Computed values

Q: What does r2SCAN meta-GGA give for the (110) facet of CoNiZnGe (F$\bar{4}$3m) (slab thickness = 4.0 Å)?
A: The net magnetic moment μ is 0.47 μB per atom.

Q: What does mBEEF give for the (010) RuCrO4 surface (Cmmm, no. 65) (9.6 Å film) (remark: doubtful)?
A: The net magnetic moment μ is 0.46 μB per atom.

Q: What does HSE06 hybrid DFT give for a 2D form of nickelous chloride (P6$_3$mc) (3 layers thick)?
A: The net magnetic moment μ is 0.67 μB per atom.

Q: What does HSE06 hybrid DFT give for the (100) facet of Fe$_2$PdAl$_2$B$_2$ (Cmmm) (slab thickness = 7.2 Å)?
A: The net magnetic moment μ is 0.65 μB per atom.